Calculated properties

With r2SCAN meta-GGA, we obtain for MnNi$_3$ (Cmmm) a Mn-site V$_{zz}$ of 0.37 ×10²¹ V/m², a Mn quadrupolar asymmetry parameter η$_Q$ of 0.38, a magnitude of e²qQ/h at the Mn site of 2.93 MHz and a position of the highest-frequency peak in the manganese NQR spectrum of 0.854 MHz.
Calculations on Cu$_6$TiNbS$_8$ (P$\bar{4}$m2) with r2SCAN meta-GGA yield a Ti-site V$_{zz}$ of -0.08 ×10²¹ V/m², a Ti quadrupolar asymmetry parameter η$_Q$ of 0.00, a magnitude of e²qQ/h at the Ti site of 0.478 MHz, a position of the highest-frequency peak in the titanium NQR spectrum of 0.103 MHz, a Nb-site V$_{zz}$ of 0.23 ×10²¹ V/m² and a Nb quadrupolar asymmetry parameter η$_Q$ of 0.00.